DFT results

According to r²SCAN+rVV10, the etch step (*O)3SiF + CF4(g) → (*O)2SiF2 + *OCF3 (CF4 breaking the Si-O back bond) on amorphous SiO2 with 4.1 OH per nm² (at the Si that starts bonded to F at 1.58, O at 1.60, O at 1.61 and O at 1.63 Å, whose 1.63 Å bond breaks, 1.45 nm² cell) (remark: one patch of a glass that a learned potential made; one site of one small amorphous model; the reference surface relaxed to a lower form; the surface is metastable, as it has a lower form; charges from the smooth valence density) has a net charge of the gas-derived atoms at the transition state from Bader analysis of 0.01 e and an overall Bader (AIM) charge on the atoms of gas-phase origin with the products adsorbed on the surface of -0.29 e.
At the r²SCAN+rVV10 level, the reaction BCl3 → BCl2* + Cl* (dissociative adsorption) on bare wurtzite ZnO(10-10) (1.34 nm² supercell) (remark: charges from the smooth valence density) shows a TS Bader charge summed over the atoms from the gas of 0.15 e and a Bader charge summed over the atoms from the gas phase, adsorbed products of 0.21 e.
According to r²SCAN+rVV10, the etch step ClF3(g) → ClF2 (on 1 As and 1 In) + F (on 1 In) (ClF3 breaking its Cl-F bond) on clean InAs(110) (1.57 nm² surface cell) (remark: charges from the smooth valence density) has an overall Bader (AIM) charge on the atoms of gas-phase origin with the products adsorbed on the surface of -1.42 e.
According to r²SCAN+rVV10, the reaction Sn(NMe2)4 → Sn(NMe2)3* + NMe2* (dissociative adsorption) on m-ZrO₂(1̄11) surface, adsorbate-free (1.33 nm² supercell) (remark: charges from the smooth valence density) has a TS Bader charge summed over the atoms from the gas of 0.04 e and a Bader charge summed over the atoms from the gas phase, adsorbed products of 0.05 e.